ZnO (P63mc) with Hf on 6.25% of the Zn sites (2.6×10²¹ cm⁻³), periodic array of neutral dopants, at the undoped r2SCAN lattice, site symmetry 3m, no spin-orbit coupling; LAK on r2SCAN geometries (remark: not checked against measurements; another form is close in energy, and other methods may prefer it); dopant scattering potential for electrons (rms matrix element times cell volume, between states 0.60 Å⁻¹ apart and 1.05 eV from the band edge): 40 eV Å³
monoclinic hafnium oxide, complex formed by a Ca-on-Hf substitution and a Nb-on-Hf substitution (Ca_{Hf}–Nb_{Hf}), in its lowest form at each charge; HSE06 hybrid DFT (remark: not checked against measurements); relaxation volume (charge -2, Fermi level at the valence band top): 6.7 Å³; relaxation volume (charge -2, Fermi level at the conduction band bottom): 6.5 Å³